HSE06 predicts that orthorhombic Mg$_6$ZnFeO$_8$ (Cmmm) has a calculated bandgap energy of 3.0 eV.

r2SCAN+rVV10 predicts that monoclinic C$_{13}$H$_{13}$BrN$_2$O$_2$ (P2$_1$) has a calculated bandgap energy of 3.6 eV.